DFT results

Calculations on tetragonal (P4mm) BaTiO3(001) sandwiched between RuO2-terminated SrRuO3(001) electrodes under short-circuit conditions (17 cation planes thick, ending in BaO, cubic perovskite SrRuO3 strained to fit the film, abrupt single-domain model, with Ca in place of all the outermost cations at its top interface, at the top electrode) with r2SCAN+rVV10 (remark: this method missed its lab check; sensitive to spin; a band edge is near the Fermi level in r2SCAN+rVV10, so carriers may spill into the film; includes any change in the interface's bonding) yield an n-type Schottky barrier for P away from the electrode relative to P toward it of 0.71 eV, a Δφ_Bn on switching P from pointing toward the electrode to pointing away from it, scaled to the thick-film limit of 1.12 eV and an effective electrode screening length (λ_eff) of 0.144 Å.